Computed values

We ran hybrid DFT (HSE06) on K2FeCr2O8·2H2O (#2) and found that its calculated band gap is 1.82 eV.
When Zr2WRu5B2 (P4/mbm) is calculated with DFT (r2SCAN), the states at the Fermi level is 0.22 per eV per atom.